Computed values

Formula & Space group & Case & Method & Result \\
\hline
SrWF6 & Fm-3m & - & PBEsol & lowest q = 0 optical phonon frequency ν_opt (minus sign if imaginary) 36.18 cm-1 \\
KNaLiAg3P2 & R3m & - & PET-MAD-S 1.6+D3(BJ) (machine-learned potential) & E_form -0.34 eV per atom \\
Mn3Al5 & Cmmm & - & MS-PBEl & magnetic moment 0.00 μ_B/atom \\
Fe3CoPt2Ni2 & Pmmm & - & PBEsol+DMFT & largest persistent d-electron local moment in the paramagnet 2.424 Bohr magnetons; largest instantaneous d-shell magnetic moment 2.703 Bohr magnetons \\
WPt3 & P63/mmc & - & PBEsol & reflectance at 589 nm 57.57 %; n at 589 nm 4.316; imaginary part of the refractive index at 589 nm 3.525; n at 193 nm 1.439; imaginary part of the refractive index at 193 nm 2.140 \\
BaBiSe2F & P4/nmm & - & GW (G0W0@r2SCAN) & calculated smallest valence-to-conduction band gap at the same k-point 1.131 eV \\
CsMg4SbBi2 & P4/mmm & - & LDA & single-crystal elastic constant C13 15.59 GPa; single-crystal elastic constant C33 40.27 GPa; single-crystal elastic constant C44 15.59 GPa; Poisson's ratio νH in the Hill approximation 0.237; longitudinal sound speed in the polycrystalline material 3.193 km/s; speed of sound (shear waves, polycrystal) 1.874 km/s \\
C2Cl4N3P & Cmcm & at 6 GPa & r2SCAN+D3(BJ) & maximum first-shell bond length around chlorine 1.951 Å; change in cell volume -19.34 % \\